DFT results

Task: estimate the rev-vdW-DF2 result for the reaction Ru(acac)2(CO)2* → Ru(CH3C(O)CHC(CH2)O)(acac)(CO)2* + H* on Ru(0001) precovered with 7.5 O per nm² (1.59 nm² cell, acac: acetylacetonate) (remark: this method missed its lab check on clean surfaces' barriers; any barrier to entering the layer is left out).
Answer: energy of the transition state relative to the gas-phase reactant -1.84 eV